DFT results

hexagonal Ta$_3$MoN$_4$ (P$\bar{6}$m2, No. 187) by LAK → density of states within about 0.2 eV of the Fermi energy 0.384 states/eV per atom
tetragonal Ta$_2$NbNi (P4/mmm, No. 123) by r²SCAN+rVV10 → density of states within about 0.2 eV of the Fermi energy 0.952 states/eV per atom, average v$_F$ 3.809 10⁵ m/s
hexagonal TiIrPt (P6$_3$/mmc, No. 194) by r²SCAN+rVV10 → density of states within about 0.2 eV of the Fermi energy 0.576 states/eV per atom
tetragonal Fe$_2$CuAl$_3$ (P4/mmm, No. 123), +1.5% uniaxial strain along [110] by DFT (LDA) → density of states within about 0.2 eV of the Fermi energy 0.816 states/eV per atom, spin polarisation of the electronic states near the Fermi level -20.89 %, largest atomic spin magnetic moment 0.152 Bohr magnetons